r2SCAN run on NiAs-type ScTe in P63/mmc finished: spin polarisation of the current, negative for the minority spin = 0.00 %, lowest plasma frequency of any direction = 2.66 eV, highest plasma frequency of any direction = 3.80 eV, resistivity times mean free path = 20.2 10⁻¹⁶ Ω m², resistivity times mean free path, along the best axis = 13.5 10⁻¹⁶ Ω m², resistivity times mean free path, along the worst axis = 26.8 10⁻¹⁶ Ω m²
HSE06 run on AgRhS₂ in R-3m finished: complexity factor of the holes in HSE06 = 5.8, hole mass in HSE06, in the lightest direction = 1.30 mₑ, hole mass in HSE06, in the heaviest direction = 2.32 mₑ, least vertical distance from the holes' band to the next, near its edge, in HSE06 = 0.12 eV, assured complexity factor of the holes in HSE06 = 5.8, assured density-of-states mass of the holes in HSE06 = 5.92 mₑ
HSE06 run on Zn₂AlO₂N in Cmc2₁ finished: theoretical band gap = 3.34 eV
derived from Berry phases for the Born charges (r²SCAN) run on Gd₄Mo₄O₁₁ in Pbam finished: largest principal Born charge of Mo = 4.42 e